{"compound": "Ba2GeSe4", "space_group": "Ama2, orthorhombic", "method": "r2SCAN+rVV10", "calculated E_g (direct) [eV]": 2.32}